Simulation summary

| Compound | System | Theory | Remark | Isotropic part of the ⁶⁷Zn hyperfine interaction [MHz] | Smallest-magnitude principal value of the ⁶⁷Zn hyperfine tensor [MHz] | Principal value of A(⁶⁷Zn) with the second-largest magnitude [MHz] | ⁶⁷Zn hyperfine coupling Azz (largest-magnitude principal value) [MHz] |
|---|---|---|---|---|---|---|---|
| amorphous InGaZnO4 of low density (4.75 g/cm³) | Zn atom (neighbours O at 1.86, 1.95, 1.99 and 2.15 Å; nearest metal In at 2.77 Å; 4.16 Å from the defect) at an O vacancy holding one H (charge 0; as H on metal; the missing O was bonded to 2 In and 1 Ga; nearest metals Ga at 1.7 Å, In at 1.9 Å, Ga at 3.3 Å, In at 3.4 Å and Zn at 3.7 Å) | LAK on r2SCAN geometries | not checked against measurements; a learned potential made the glass; the isotropic part lacks core polarization; this form is never the stable one in HSE06 | 3.2 | 2.7 | 3.2 | 3.6 |